First-principles data

With DFT (PBEsol), we obtain for Ga on the Ir site in A15 Mo$_{3}$Ir (1 in 8) a substitutional energy of -0.37 eV.